We ran r2SCAN on a self-trapped electron in Cu2MgTiS4 (space group I-42m) (remark: no self-trapped carrier was found) and found that its trapping energy is 0.00 eV. When electron self-trapping in LiNbO3-type magnesium titanium trioxide (space group R3c) is calculated with r2SCAN, the trapping energy is 0.50 eV, the level below conduction band is 1.36 eV, the distortion energy is 0.86 eV and the hopping barrier is 0.09 eV. We ran r2SCAN+rVV10 on a self-trapped hole (STH) in orthorhombic BaZnSnS$_{4}$ (space group Fdd2) and found that its trapping energy is 0.15 eV, its level above valence band is 0.77 eV and its distortion energy is 0.62 eV. We ran r2SCAN on a self-trapped hole in PbUO2(SeO3)2 (space group Pmc21) and found that its trapping energy is 0.52 eV, its level above valence band is 1.26 eV, its distortion energy is 0.74 eV and its hopping barrier is 0.08 eV. We ran r2SCAN on a self-trapped electron in YBO2Se (space group Cmc21) (remark: no self-trapped carrier was found) and found that its trapping energy is 0.00 eV. We ran r2SCAN on electron self-trapping in β-La$_{2}$WO$_{6}$ (space group P2$_{1}$2$_{1}$2$_{1}$) and found that its trapping energy is 0.84 eV, its level below conduction band is 1.82 eV, its distortion energy is 0.98 eV and its hopping barrier is 0.34 eV. We ran r2SCAN+rVV10 on a self-trapped electron in InS (space group R3m) (remark: no self-trapped carrier was found) and found that its trapping energy is 0.00 eV. We ran r2SCAN on a self-trapped hole in Ca2V2O7 (space group C2/m) and found that its trapping energy is 0.69 eV, its level above valence band is 1.86 eV and its distortion energy is 1.17 eV. We ran r2SCAN+rVV10 on a self-trapped hole (STH) in rhombohedral KDyS$_{2}$ (space group R-3m) (remark: no self-trapped carrier was found) and found that its trapping energy is 0.00 eV. We ran r2SCAN on a self-trapped hole (STH) in monoclinic YSnF$_{7}$ (space group P2$_{1}$/c) and found that its trapping energy is 1.95 eV, its level above valence band is 4.32 eV and its distortion energy is 2.37 eV. We ran r2SCAN on electron self-trapping in monoclinic palladous sulfate (space group C2/c) and found that its trapping energy is 0.50 eV, its level below conduction band is 1.09 eV, its distortion energy is 0.59 eV and its hopping barrier is 0.18 eV. We ran r2SCAN on a self-trapped hole (STH) in chalcopyrite CGSe (space group I-42d) (remark: no self-trapped carrier was found) and found that its trapping energy is 0.00 eV.